| Crystal | System | Functional | Remark | E_em^vert (e⁻ capture, initial q = -1) [eV] | Vertical photoionization energy for electron emission from charge state -2 [eV] | Vertical luminescence energy for valence-band hole capture, initial defect charge -2 [eV] | Vertical optical ionization energy, hole to the valence band, initial charge state -1 [eV] |
|---|---|---|---|---|---|---|---|
| zinc-blende SiC | Cu replacing Si, M_tot = 2 μ_B at q = -1, M_tot = 1 μ_B at q = -2 | DD-r²SCAN | the spin is unsure; such values missed their lab check | 0.20 | 0.74 | 1.86 | 2.40 |